| compound | system | functional | H-Ge distance at the transition state (a bond that the reaction forms, shorter of two) [Å] | H-Ge distance at the transition state (a bond that the reaction forms, longer of two) [Å] | H-H distance at the transition state (a bond that the reaction breaks) [Å] | lower bound on the transition state's imaginary frequency [cm-1] |
|---|---|---|---|---|---|---|
| adsorbate-free Ge(100) reconstructed p(2×2) with buckled dimers | reaction H2 → H* + H* (dissociative adsorption), surface supercell of 1.28 nm² | r²SCAN+rVV10 | 1.82 | 1.83 | 1.06 | 1025 |